First-principles data

## 4H-silicon carbide, complex of a vanadium atom occupying a Si lattice site and a P atom occupying a Si lattice site, 4H structure, defect charge 0, electron spin 1, pair of quasicubic Si lattice sites, roughly C1 symmetry
r2SCAN on HSE06 geometries results
total net spin on carbon atoms: 0.03 electrons
total net spin on phosphorus atoms: 0.02 electrons
total net spin on silicon atoms: 0.14 electrons
total net spin on vanadium atoms: 1.81 electrons

## cubic indium phosphide (F-43m), vacancy–C complex (V_P–C_P), Q = +1, S = 1/2, point group ~Cs
hybrid DFT (HSE06) results
remark: this charge is never the stable one
total net spin on carbon atoms: 0.01 electrons
total net spin on indium atoms: 0.72 electrons
total net spin on phosphorus atoms: 0.27 electrons

## hafnia (Pca2_1), Ta–C complex (Ta_Hf–C_O), charge state 0, total spin 1/2, O site with CN = 3 (avg. O–Hf 2.10 Å), point group ≈ C1
PBEsol on HSE06 geometries results
remark: this charge is never the stable one; the electron may be partly the host's own
total net spin on carbon atoms: 0.61 electrons
total net spin on hafnium atoms: 0.03 electrons
total net spin on oxygen atoms: 0.27 electrons
total net spin on tantalum atoms: 0.08 electrons

## carbon (Fd-3m), O–O complex (O_C–O_C), Q = +1, S = 1/2, point group ~Cs
PBEsol on HSE06 geometries results
total net spin on carbon atoms: 0.89 electrons
total net spin on oxygen atoms: 0.11 electrons

## β-gallium(III) oxide, C interstitial, q = +1, S = 1/2, approximately C1 symmetry
PBEsol on HSE06 geometries results
remark: this charge is never the stable one
total net spin on carbon atoms: 0.58 electrons
total net spin on gallium atoms: 0.13 electrons
total net spin on oxygen atoms: 0.29 electrons

## monoclinic ZrO2 (P21/c), C on O's site next to Ti on Zr's site, charge +1, spin 1/2, on the O site with 3 Zr at a mean 2.09 Å, about C1 symmetry
r2SCAN on HSE06 geometries results
remark: this charge is never the stable one
total net spin on carbon atoms: 0.58 electrons
total net spin on oxygen atoms: 0.25 electrons
total net spin on titanium atoms: 0.10 electrons
total net spin on zirconium atoms: 0.07 electrons

## beta-silicon nitride, Hf–C complex (Hf_Si–C_Si), q = -3, S = 1/2, approximately C1 symmetry
PBEsol on HSE06 geometries results
total net spin on carbon atoms: 0.44 electrons
total net spin on hafnium atoms: 0.08 electrons
total net spin on nitrogen atoms: 0.34 electrons
total net spin on silicon atoms: 0.14 electrons